First-principles data

crystal & space group & case & theory & remark & isotropic component of the chromium-53 hyperfine tensor [MHz] & chromium-53 anisotropic hyperfine coupling T (A∥ = a_iso + 2T) [MHz] \\
\hline
diamond cubic elemental silicon & Fd-3m & substitutional Sn impurity next to Cr at an interstitial site (Sn_Si–Cr_i), charge +1, spin 5/2, about C2v symmetry, nucleus: Cr with 9 Si at 2.48 to 2.78 Å and 1 Sn at 2.84 Å, part of the defect and with the most spin & PBEsol on HSE06 geometries & transition-metal guests' couplings missed their lab check; the orbital term is left out, and may be large & 13.4 & 0.12 \\
rutile stannic oxide & - & Cr dopant on a Sn site (Cr_Sn), charge -1, spin 3/2, about D2h symmetry, nucleus: Cr with 6 O at 2.02 to 2.03 Å, part of the defect and with the most spin & PBEsol on HSE06 geometries & transition-metal guests' couplings missed their lab check; not a gapped ground state in this method; the orbital term is left out, and may be large & 23.4 & -0.93 \\